[HISS+SOC] monoclinic As4O5 [P21/m]: calculated band gap = 3.23 eV